First-principles data

At the r2SCAN meta-GGA level, tetragonal LiLa<sub>3</sub>Ta<sub>2</sub>O<sub>8</sub>F<sub>4</sub> [I4<sub>1</sub>/a, no. 88] shows a density of 6.48 g/cm³, an energy above competing phases of 31 meV/atom and a cohesive energy of 6.76 eV/atom. According to r2SCAN meta-GGA, tetragonal Li<sub>3</sub>Sc<sub>2</sub>Ir<sub>3</sub> [P4/mmm, no. 123] has a density of 9.34 g/cm³, an energy above competing phases of 99 meV/atom, a cohesive energy of 4.83 eV/atom and a states at Fermi level of 0.30 per eV per atom. At the r2SCAN meta-GGA level, hexagonal rhenium diboride [P6<sub>3</sub>/mmc, no. 194] shows a density of 12.68 g/cm³, an energy above competing phases of -92 meV/atom, a cohesive energy of 7.10 eV/atom and a states at Fermi level of 0.20 per eV per atom. When it is measured, the density is 12.7 g/cm³. At the r2SCAN+rVV10 level, tetragonal MgZn<sub>4</sub>O<sub>5</sub> [I-4, no. 82] shows a density of 5.18 g/cm³, an energy above competing phases of 36 meV/atom and a cohesive energy of 4.16 eV/atom. At the r2SCAN meta-GGA level, rhombohedral Ga<sub>7</sub>Al<sub>9</sub>SiAs<sub>15</sub> [R3m, no. 160] shows a density of 4.28 g/cm³, an energy above competing phases of 32 meV/atom, a cohesive energy of 3.61 eV/atom and a states at Fermi level of 0.17 per eV per atom. At the HSE06 hybrid DFT level, triclinic Hf<sub>5</sub>Ti<sub>17</sub>Sb<sub>2</sub>O<sub>48</sub> [P1, no. 1] shows a density of 5.80 g/cm³ and an energy above competing phases of 58 meV/atom. According to r2SCAN meta-GGA, monoclinic CdZnAlAsSe<sub>2</sub> [P2, no. 3] has a density of 4.91 g/cm³, an energy above competing phases of 45 meV/atom and a cohesive energy of 3.05 eV/atom. At the r2SCAN+rVV10 level, hexagonal CuTaW<sub>3</sub>Se<sub>2</sub>S<sub>6</sub> [P6<sub>3</sub>mc, no. 186] shows a density of 7.83 g/cm³, an energy above competing phases of 32 meV/atom and a cohesive energy of 5.56 eV/atom. At the r2SCAN meta-GGA level, orthorhombic WOsB<sub>4</sub> [Pmmn, no. 59] shows a density of 12.55 g/cm³, an energy above competing phases of 7 meV/atom, a cohesive energy of 7.16 eV/atom and a states at Fermi level of 0.17 per eV per atom. At the r2SCAN meta-GGA level, orthorhombic HfZrIr<sub>2</sub> [Cmcm, no. 63] shows a density of 15.05 g/cm³, a cohesive energy of 7.61 eV/atom and a states at Fermi level of 0.322 per eV per atom. According to r2SCAN+rVV10, triclinic Tl<sub>8</sub>Al<sub>4</sub>Si<sub>2</sub>Te<sub>3</sub>Se<sub>11</sub> [P1, no. 1] has a density of 6.09 g/cm³, an energy above competing phases of 43 meV/atom and a cohesive energy of 3.51 eV/atom. At the r2SCAN meta-GGA level, rutile SnO2 [P42/mnm] shows a density of 6.90 g/cm³ and a cohesive energy of 4.85 eV/atom. Experimentally, it has a density of 7.02 g/cm³ (cassiterite, mean value for mineral) and a cohesive energy of 4.76 eV per atom (heats of formation). At the r2SCAN+U level, BiFeO4 [Pnc2] shows a density of 7.63 g/cm³ and an energy above competing phases of 49 meV/atom. At the r2SCAN meta-GGA level, MnB3 [R-3m] shows a density of 4.60 g/cm³, an energy above competing phases of 236 meV/atom, a cohesive energy of 5.49 eV/atom and a states at Fermi level of 0.20 per eV per atom. At the r2SCAN meta-GGA level, monoclinic NaAgScInO<sub>4</sub> [P2<sub>1</sub>/m, no. 11] shows a density of 5.60 g/cm³, an energy above competing phases of 27 meV/atom and a cohesive energy of 4.88 eV/atom. According to r2SCAN meta-GGA, Zr3Pd4Ge2Si2 [Immm] has a density of 8.23 g/cm³, a cohesive energy of 5.49 eV/atom and a states at Fermi level of 0.151 per eV per atom.